{"compound": "ordered In₀.₂₅Ga₀.₇₅Se₀.₆₂₅S₀.₃₇₅", "space_group": "#156", "system": "-1.5% biaxial strain parallel to (0001)", "method": "PET-OMat-S+D3(BJ) (machine-learned potential)", "volume [Å³ per atom]": 23.9}
{"compound": "IRbSe₄", "space_group": "#216", "method": "MACE-MPA-0 (machine-learned potential)", "volume [Å³ per atom]": 52.5}